rev-vdW-DF2//r2SCAN+rVV10 gives the etch step (*Si)2SiCl2 + Cl2(g) → (*Si)SiCl3 + *SiCl (Cl2 breaking the Si-Si back bond; once the site has reacted with 1 Cl2) on Si(111) covered by 1 ML Cl (one per top Si atom) (1.15 nm^2 surface supercell) (remark: not checked against measurements; an adsorbed atom starts beneath the surface; includes the strain of a crowded layer) an adsorption energy before reaction (negative if bound) of -0.20 eV.
r2SCAN+rVV10 gives the reaction O-SiCl3* + N2H4 → O-SiCl2(NHNH2)* + HCl (co-reactant's ligand exchange; following O-H* + SiCl4 → O-SiCl3* + HCl; the grafted Si is bonded to one O of the surface) on low-cristobalite SiO2(101) carrying 4.9 single (Q³) SiOH groups per 100 Å² (slab area 1.63 nm² per cell) (remark: not checked against measurements) a reactant adsorption energy (negative if bound) of -1.01 eV, a reaction energy from separated reactants to separated products of 0.01 eV, a reaction energy at the best site found, after byproduct desorption and relative to the separated reactants of -0.19 eV, a reaction energy from isolated reactants to adsorbed products (before desorption) of -0.45 eV and a desorption energy of the gaseous byproduct of 0.46 eV.